Calculated properties

[WC] zincblende aluminum arsenide (space group F-43m), -0.5% biaxial strain in the (001) plane: lowest optical phonon frequency at Γ (imaginary shown as negative) = 355.5 cm^-1
[PBE+D4] zincblende boron nitride, +1.5% uniaxial strain along [111]: lowest optical phonon frequency at Γ (imaginary shown as negative) = 1001 cm^-1